DFT results

With r2SCAN+rVV10, we obtain for initially clean Si(100)-p(2×2) with buckled dimers after adsorption of 5.1 Br atoms per nm² (1.18 nm² slab cell) a number of broken back bonds in the cell of 0.0.